Calculated properties

compound & case & functional & remark & result \\
\hline
otherwise hydrogen-saturated 2×1 silicon (001) surface & band of the Si-Cl stretch of Cl bonded to Si (the lower in wavenumber of 2 such; 2 modes per cell) at the reacting site after the step SiH2Cl2(g) → SiH2Cl* + Cl* (at the two atoms of one dimer (bare Si and bare C)), 2.4 nm² supercell & DFT-PBEsol & not checked against measurements; the product may have lower forms; less sure, as it couples to atoms that were held & IR intensity per cell with the field normal to the surface 20 km/mol \\
α-cristobalite SiO$_2$(101) surface with 4.9 NH$_2$/nm² & band of the rock of NH2 bonded to Hf and Si (2 modes per cell) at the reacting site after the step N-H* + Hf(NEtMe)4 → N-Hf(NEtMe)3* + HNEtMe, 1.6 nm² supercell & DFT-PBEsol & not checked against measurements; one of several forms of this termination; the product may have lower forms; less sure, as it couples to atoms that were held; rough, from few k-points & IR intensity per cell summed over both in-plane directions 130 km/mol \\
β-Si3N4(0001) with 6.0 NH2 and 6.0 NH per nm² & band of the rock of NH2 bonded to two Si (one mode per cell) at the reacting site after the step N-H* + MoCl5 → N-MoCl4* + HCl, 1.5 nm² cell & DFT-PBEsol & not checked against measurements; the product may have lower forms; less sure, as it couples to atoms that were held & IR intensity per cell with the field normal to the surface 2.2 km/mol \\
AlN(0001) with NH$_3$ on one quarter of the topmost Al atoms and NH$_2$ on all the others & band of the umbrella of NH3 bonded to Al (3 modes per cell), 1.0 nm² supercell & DFT-PBEsol & not checked against measurements; the slab has an unscreened polarization field & IR intensity per cell with the field normal to the surface 93 km/mol \\
hydroxylated α-Al2O3(0001), with 15.3 bridging OH per nm² & band of the bend of OH bonded to two Al (mixed with the rock of CH3 bonded to Si; the 3rd highest in wavenumber of 3 such; 2 modes per cell) at the reacting site after the step O-H* + SiMe3Cl → O-SiMe3* + HCl, 1.4 nm² cell & rev-vdW-DF2 & not checked against measurements; the product may have lower forms & IR intensity per cell with the field normal to the surface 8.9 km/mol \\